Simulation summary

InGaZnO4 in non-crystalline form, reaction Ga-O + H2O → Ga-OH + H-O of one molecule with one Ga-O bond, at one 1.84 Å bond picked for a low transition state and for a low product, with the attacked Ga bonded to 4 O, and the leaving O to 2 Ga and 1 Zn at angles of 111° and 123° to the bond
functional: r2SCAN+rVV10
remark: this method missed its lab check on reaction energies; a learned potential made the glass; other bonds change too; the search is unsure in glasses with a metal; the molecule splits at another bond first; the attacked bond doesn't fully break
Gibbs free energy of reaction at 25 °C with each gas at 1 bar: -0.34 eV
Gibbs free energy of reaction at 400 °C with each gas at 1 bar: 0.27 eV
Gibbs free energy of reaction at 900 °C with each gas at 1 bar: 1.05 eV

OH⁻ + N(CH3)4⁺ cleavage of Si(OH)3-H at its Si-H bond in water, associative route in 1 M pre-associated etchant with 3 extra explicit solvent waters
functional: r2SCAN-D4/SMD//B3LYP-D4
remark: this method missed its lab check
ΔG of the reactant complex vs. separated reactants (25 °C): -25.7 kJ/mol
activation free energy from the separated reactants to the first transition state (Si–O bond formation) at 25 °C: 25.6 kJ/mol
ΔG(separated reactants → intermediate adduct) at 25 °C: 5.7 kJ/mol
ΔG_TS2 (Si-H breaking + H transfer, T = 25 °C, relative to the free reactants): 29.2 kJ/mol
relative free energy of the product complex (PC) at 25 °C, with the sum of the isolated reactants set to zero: -104.7 kJ/mol

amorphous In3GaZn2O8 capped with amorphous HfO2, O atom (bonded to 1 Ga at 1.84 Å and 2 Hf at 2.07 to 2.25 Å; 2.6 Å from the defect's centre; 0.7 Å into the amorphous HfO2 from the interface) at an O vacancy (charge +2; 0.5 Å into the amorphous In3GaZn2O8 from the interface) in a stack
functional: PBEsol ΔSCF on HSE06 geometries
remark: atoms' shifts narrowly missed their lab check; one small model of the interface; includes a wider rearrangement of the stack
change in the same atom's O 1s binding energy on introducing the defect: 0.54 eV
initial-state component of the O 1s CLS vs. the same atom in the defect-free cell: 0.55 eV
core-hole screening contribution to the O 1s shift with respect to the same atom in the absence of the defect: -0.01 eV

gaseous TiCl2(hmds), name: (bis(trimethylsilyl)amido)dichlorotitanium
functional: ωB97M-V//ωB97X-D3(BJ)
remark: not checked against measurements
adiabatic ionization energy (AIE) including structural rearrangement of the cation: 6.76 eV

Mg interstitial in a-SnO2, Fermi level in the centre of the gap
functional: DFT (r2SCAN)
remark: not checked against measurements; a learned potential made the glass
lowest-energy charge state: 2 e

gas-phase ligand exchange Hf(N(CH3)2)3Cp + AlCl3 → Hf(N(CH3)2)2CpCl + Al(N(CH3)2)Cl2
functional: ωB97X-D3(BJ)
298 K reaction entropy at 1 bar: 3.3 J/(mol K)
ΔZPE_rxn: 4.7 kJ/mol

formation of Ti(CH3)* and CH3* from Ti(CH3)2* on (021)-oriented C49-TiSi2 with silicon termination (axis convention a < c < b)
functional: harmonic transition-state theory on rev-vdW-DF2
remark: this method missed its lab check on barriers; a bond is so stretched that an adsorbate may be little more than its pieces
log10 of the forward rate constant in s⁻¹ at 200 °C: 12.4
log10 of the forward rate constant in s⁻¹ at 300 °C: 12.5
log10 of the forward rate constant in s⁻¹ at 400 °C: 12.5

Al3O3N in non-crystalline form, one N2 molecule, at one cell's bottleneck, in a ring of 6 Al, 1 N and 5 O atoms, centred 0.91 Å from the nearest atom of the undisturbed glass, closest contact N to Al 2.17 Å, at the transition state
functional: r2SCAN+rVV10
remark: a learned potential made the glass; bonds of the glass change; for the intact gas, which may also react with the glass
net Bader charge on the molecule: -0.20 e
molecular bond length d: 1.119 Å
maximum atomic displacement of the glass: 1.91 Å
glass deformation energy E_def: 3.21 eV
residual deformation energy of the host after guest removal: 0.84 eV

hydroxylated hexagonal La2O3(0001), with 10.0 OH per nm², C atom (in C3H8AlO2; bonded to H, O and 2 C) of the adsorbed product of the step O-AlMe(OiPr)* + H2O → O-Al(OH)(OiPr)* + CH4 (earlier: AlMe2(OiPr) monomer binds at O-H and loses Me as CH4), coverage 0.83 per nm²
functional: PBEsol ΔSCF on r2SCAN+rVV10 geometries
remark: its lab check passed, but had no case like this; one of several forms of this termination; the surface is metastable, as it has a lower form; the product may have lower forms; a little less sure, as it converged slowly
BE(C 1s) relative to E_vac of the surface prior to adsorption (single-line experimental calibration): 290.45 eV

Pd2Al3 (space group P-3m1), free-standing 2.06 nm thick (0001) film, 20 atomic layers, both faces Al-terminated and cut 1.02 Å above the next Pd layer
functional: DFT (r2SCAN)
Fermi-level DOS per atom: 0.188 states/(eV atom)

single Pt atom adsorbed at the B step edge (triangular microfacet) of Pd(111)
functional: transition-state theory on PBEsol
remark: the same calculation in r2SCAN+rVV10 missed its lab check on barriers; the adatom is metastable, as it's lower once it enters or rearranges the surface; the program warned about an electronic state
hop frequency per pathway on the terrace at 25 °C: 5e+09 s⁻¹
hop frequency per pathway on the terrace at 100 °C: 1.6e+10 s⁻¹
hop frequency per pathway on the terrace at 250 °C: 6.1e+10 s⁻¹

non-crystalline In–Ga–Zn oxide with [In]:[Ga]:[Zn] = 3:2:1, O atom (bonded to 3 In and 1 Ga at 2.00 to 2.19 Å), sample 6, generated by quenching, no defect introduced
functional: LAK on r2SCAN geometries
remark: such values missed their lab check; a learned potential made the glass; the sign means little, as η is near 1
electric quadrupole coupling constant C_Q of the O-17 nucleus: 3.05 MHz

an O vacancy near the interface of SiO2 on the polar faces of Al0.25Ga0.75N, 1.1 Å into the amorphous SiO2 from interface 2, the N face, (000-1), of Al0.25Ga0.75N against SiO2, total charge 0, reaction: Si-Si + a free H atom → Si• + H-Si, or a bridge of H
functional: r2SCAN+rVV10 + transition-state theory with a kT/h prefactor
remark: one path at one site in one model; not checked against measurements
log10 kf (kf in s⁻¹, ZPE-corrected) at 125 °C: 6.7
log10 kf (kf in s⁻¹, ZPE-corrected) at 400 °C: 9.5
log10 kr (s⁻¹, ZPE-corrected, T = 125 °C): -6.3
log10 kr (s⁻¹, ZPE-corrected, T = 400 °C): 1.8

Aurivillius-phase strontium bismuth tantalate (space group Cmc2_1, orthorhombic), B(i)
functional: DFT (r2SCAN)
net atomic charge of B from Bader analysis, defect charge state +3: 2.39 e
net atomic charge of B from Bader analysis, defect charge state +1: 1.85 e

hydroxylated α-Al2O3(0001) slab carrying 15.3 bridging OH groups per square nanometer of surface, C atom (in a molecule with no bond to the surface; bonded to 3 H and C; one of 4 alike) of intact adsorbed Si(OEt)4, surface concentration Γ = 0.73 nm⁻²
functional: r2SCAN+rVV10
C-H bond distance: 1.09 Å
length of the C–C bond: 1.51 Å
height above the topmost non-hydrogen atom of the adsorbate-free surface: 3.2 Å

alpha-quartz silica, Zr(Si)-Ge(Si), charge -1, spin 1/2, about C1 symmetry, nucleus: Zr with 5 O at 1.92 to 2.57 Å, part of the defect, 3.15 Å from the atom with the most spin
functional: PBEsol on HSE06 geometries
remark: a lower, rearranged state exists; the isotropic part is numerically unsure by about 3 MHz; the isotropic part lacks core polarization
⁹¹Zr isotropic hyperfine coupling constant: -5.39 MHz

3C-silicon carbide, N(C)-B(C), 3C polytype, charge +1, spin 1/2, about Cs symmetry, nucleus: Si with 3 C at 1.87 to 1.90 Å and 1 B at 1.98 Å, 1.98 Å from the atom with the most spin, mean of 2 alike
functional: PBEsol on HSE06 geometries
spin density integrated over the atom's Voronoi cell: 0.058 electrons

the first transition state in the aqueous cleavage of the Zr-N bond of ZrF3-NH2 (a cluster model of the oxidised surface of a nitride of Zr) by HF, 3 further explicit waters, etchant at 1 mol/L, a path on which the metal first binds the new group; at this point: Zr-F forms and H transfer
functional: B3LYP-D4/C-PCM
d(Zr–N) for the bond to the leaving group: 2.327 Å
imaginary frequency (absolute value): 121 cm-1
length of the forming Zr–F bond: 3.041 Å
entering group–reaction centre–leaving group angle: 146 deg

BePd3 (space group Cmcm, orthorhombic)
functional: r2SCAN + spin-orbit coupling + Boltzmann transport
remark: the same calculation in r2SCAN missed its lab check
a-axis phonon-limited resistivity at 295 K: 3.86 μΩ-cm
phonon-limited electrical resistivity along b at 295 K: 5.95 μΩ-cm
c-axis phonon-limited resistivity at 295 K: 8.11 μΩ-cm
direction-averaged phonon-limited resistivity at 295 K: 5.45 μΩ-cm

CrF3(01-12) surface at its five-coordinated site, reaction Cr(NMe2)* + F* + Ga(NMe2)3(g) → Cr(NMe2)2* + GaF(NMe2)2(g) at a top Cr atom (originally bonded to 5 F), 1.27 nm² supercell
functional: HSE06-D3(BJ)//r2SCAN+rVV10
remark: not checked against measurements; a ligand is more a radical than an anion; a state may be metastable; another spin state is close in energy; electrons also move or pair; includes a change of distant moments; its electronic state is in doubt
reaction energy for uptake of the ligand: 1.07 eV

reactant complex of the gas-phase abstraction MoO2(acac)2 + CH3 → MoO2(CH3C(O)CHC(CH2)O)(acac) + CH4, doublet; acac: acetylacetonate
functional: ωB97X-D3(BJ)
scissile C–H bond distance: 1.10 Å
Mayer bond index of the C-H bond that the reaction cleaves: 0.94
d(C–H) for the bond formed by the reaction: 2.79 Å
Mayer bond order (MBO) of the C–H bond created during the reaction: 0.03

silicon, Te(Si)-Bi(Si), charge 0, spin 1/2, about C3v symmetry, nucleus: Si with 3 Si at 2.33 to 2.34 Å and 1 Te at 2.58 Å, with the most spin, mean of 3 alike
functional: r2SCAN on HSE06 geometries
remark: probably depends on the cell's size; the isotropic part lacks core polarization
Si-29 contact hyperfine constant: -18.4 MHz
silicon-29 dipolar hyperfine coupling constant (A∥ − A_iso)/2: -10.4 MHz

bare Ir(111) surface, ordered monolayer of the carboxylic acid C13H23F3O2 (R-COOH → RCOO* + ½ H2, R = 12,12,12-trifluorododecyl)
functional: optB88-vdW on rev-vdW-DF2 geometries
remark: not checked against measurements; a thicker slab probably binds a little more strongly; a small difference, which magnifies errors
reaction energy per additional molecule as coverage goes from 3.14 to 3.93 nm⁻² (negative if favourable): -2.5 eV
reaction energy per additional molecule as coverage goes from 3.93 to 4.49 nm⁻² (negative if favourable): -2.5 eV

sixfold-coordinated site on GaF3(01-12), reaction Ga* + 3 F* + 3 Hhfac(g) → Ga vacancy + Ga(hfac)3(g) + 3 HF(g) at a top Ga atom (originally bonded to 6 F), 2.01 nm² supercell
functional: HSE06-D3(BJ)//r2SCAN+rVV10
remark: r2SCAN+rVV10 missed its lab check on which materials etch
overall ΔE per removed atom: 2.68 eV

aqueous conversion of [VO(C2H6O7P2)(H2O)3] (distorted octahedral, doublet, ligand bound by 2 phosphoryl O, protonated at alcohol O and phosphoryl O ×2) to [VO(C2H6O7P2)(H2O)2] (octahedral, doublet, ligand bound by 1 alcohol OH and 2 phosphoryl O, protonated at coordinated alcohol O and phosphoryl O ×2), balanced by liquid water; ligand, in any protonation state: 1-hydroxyethane-1,1-diphosphonate
functional: r2SCAN-D4/SMD//B3LYP-D4 with no outer waters
remark: not checked against measurements
standard ΔG at 25 °C: -0.6 kJ/mol

non-crystalline In–Ga–Zn oxide with [In]:[Ga]:[Zn] = 2:1:1, O atom (bonded to 1 In and 1 Ga at 1.81 to 2.08 Å), sample 8, generated by quenching, no defect introduced
functional: r2SCAN with semicore states
remark: such values missed their lab check; a learned potential made the glass; the sign means little, as η is near 1
electric quadrupole coupling constant C_Q of the O-17 nucleus: 4.16 MHz

the aqueous cleavage of the Si-N bond of Si(NH2)F2-NHSiH3 (a cluster model of silicon nitride) by OH⁻ with N(CH3)4⁺, 3 further explicit waters, etchant at 1 mol/L, its parts already together, associative path
functional: B3LYP-D4/C-PCM
remark: this method missed its lab check; ωB97M-V's Si-N barriers are far below those from measured etch rates
G(top) − G(bottom) at 25 °C for the two points that set the ωB97M-V barrier: 58.2 kJ/mol

2H-molybdenum diselenide (space group P6_3/mmc, hexagonal), Ba(Mo), at the chemical-potential limit giving the lowest formation energy, Δμ(Ba) = -4.64 eV, Δμ(Mo) = -1.99 eV (elemental references)
functional: r2SCAN+rVV10 with HSE06 band edges
remark: not checked against measurements
defect formation energy of the +1 charge state for EF at the valence band edge: 7.49 eV
defect formation energy of the -1 charge state for EF at the valence band edge: 8.05 eV
defect formation energy of the -2 charge state for EF at the valence band edge: 8.93 eV
energy of defect formation with the Fermi level at the gap centre: 7.35 eV

the reaction WCl6* + AlH3* → WCl5* + AlH3Cl* on W(110)
functional: harmonic transition-state theory on r2SCAN+rVV10//rev-vdW-DF2
remark: the same calculation in rev-vdW-DF2 missed its lab check on barriers; close to its periodic image, so may depend on the cell's size; the path may rise further; only an estimate, as no saddle converged; further bonds break past the saddle
log10(kf/s⁻¹) at 200 °C, per site at unit coverages: 6.6
log10(kf/s⁻¹) at 300 °C, per site at unit coverages: 7.4
log10(kf/s⁻¹) at 400 °C, per site at unit coverages: 7.9
log10 of the reverse rate constant in s⁻¹ at 300 °C, per site at unit coverages: -27.5

perovskite-type SrZrO3/BaZrO3 superlattice with (110) interfaces, 1 + 1 cation planes per period, cell relaxed to zero stress, P42/nmc
functional: r2SCAN+rVV10
remark: not checked against measurements
effective coordination number (ECoN) of Ba: 10.6
maximum atomic displacement of Ba relative to its ideal position: 0.08 Å
average Zr bond length: 2.099 Å
min. Zr bond length: 2.095 Å
effective coordination number (ECoN) of Zr: 6
maximum atomic displacement of Zr relative to its ideal position: 0.00 Å

gas-phase reaction In(CF3)Cl2 → In(CF3)Cl + Cl
functional: a collision-limit estimate on ωB97M(2)//PBE0-D3(BJ)
remark: not checked against measurements
log10 of an upper bound on the high-pressure rate constant in s⁻¹ at 200 °C: -23.4
log10 of an upper bound on the high-pressure rate constant in s⁻¹ at 300 °C: -16.3
log10 of an upper bound on the high-pressure rate constant in s⁻¹ at 400 °C: -11.3

gas-phase oxidative addition of SiH4 to Ir(CH2CHCH2)(CO)2 to form IrH(CH2CHCH2)(SiH3)(CO)2
functional: PBE0-D3(BJ)//ωB97X-D3(BJ)
remark: the same calculation in ωB97M-V missed its lab check on transition metals' reaction enthalpies
ΔH of reaction at 298 K: -77.6 kJ/mol